When the (01-12) surface of Ba3Mn2PtO9 in R-3m (ending in half a plane of O over Ba) is calculated with r²SCAN+U, the offset of the empty surface band minimum below the bulk CBM is 0.38 eV and the isotropic surface stress f (tensile positive) is 0.5 N/m.
When the (100) surface of Sr2Pd2Al in Fdd2 (ending in Sr over Pd) is calculated with DFT-r2SCAN, the electron work function is 2.7 eV.
We ran DFT-r2SCAN on the CaCu$_2$F$_9$(01$\bar{1}$1) surface in P321 (top layer F, then F and F, from the bulk band edges) (remark: The work function lies outside the usual range, so it may be wrong; The electron affinity lies outside the usual range, so it may be wrong) and found that its ionization potential is 9.4 eV.
When the AgF$_{12}$Sb$_2$(001) surface in P$\bar{1}$ (top layer F, then F and SbF) is calculated with r²SCAN+rVV10 (remark: The electron affinity lies outside the usual range, so it may be wrong), the calculated E$_g$,surf is 1.14 eV.
When a random solid solution of GaN$_{0.022}$Sb$_{0.978}$ in F$\bar{4}$3m is calculated with r²SCAN+rVV10, the average first-neighbour Ga–Sb interatomic distance is 2.64 Å and the average first-neighbour Ga–N interatomic distance is 2.06 Å.
When H at an interstitial site (H$_\text{i}$) in OSeTh in P4/nmm is calculated with DD-RSH-CAM, the transition level ε(+/−) measured from the VBM is 1.47 eV and the transition level ε(+/−) measured down from the CBM is 0.30 eV.
When the GdPdZn(10$\bar{1}$0) surface in P$\bar{6}$2m (top layer a half-occupied layer of Zn, then Pd) is calculated with DFT-r2SCAN, the electron work function is 3.7 eV.
When the S$_3$SbSc$_4$(10$\bar{1}$1) surface in P6$_3$/mmc (top layer Sb (out of ScSb), then Sc, Sc, S, ScS, Sb (out of ScSb), S, Sc (out of ScSb) and Sc) is calculated with DFT-r2SCAN, the electron work function is 3.6 eV.
When a Si-for-Ge substitution paired with an Y-for-Ge substitution (Si$_\text{Ge}$–Y$_\text{Ge}$) in hexagonal GeO$_2$ is calculated with DFT-HSE06 (remark: Si_Ge–Y_Ge can rearrange into a lower defect; the host may rearrange around Si_Ge–Y_Ge(+1); the host may rearrange around Si_Ge–Y_Ge(+2)), the transition level ε(2+/+) measured from the VBM is 0.49 eV and the transition level ε(2+/+) measured down from the CBM is 4.98 eV.
When a Si-for-Hf substitution paired with a Zr vacancy defect (Si$_\text{Hf}$–Vac$_\text{Zr}$) in ordered Hf$_{0.5}$Zr$_{0.5}$O$_2$ in Pc (ordered alloy structure) is calculated with DFT-HSE06 (remark: the host may rearrange around Si_Hf–v_Zr(-1); Si_Hf–v_Zr(-4) may not be converged; Si_Hf–v_Zr can rearrange into a lower defect), the transition level ε(−/4−) measured from the VBM is 1.62 eV and the transition level ε(−/4−) measured down from the CBM is 3.96 eV.
When Pm on Cd's site in Cu2CdGeTeS3 in Cm is calculated with r²SCAN with HSE06 band edges (remark: 4f levels left out), the transition level ε(+/0) measured from the VBM is 1.19 eV and the transition level ε(+/0) measured down from the CBM is 0.01 eV.
When the Ag$_3$CuIn$_4$Te$_8$(101) surface in P$\bar{4}$ (top layer 2 Te, then 2 In, from the bulk band edges) is calculated with DFT-HSE06, the ionization potential is 5.4 eV.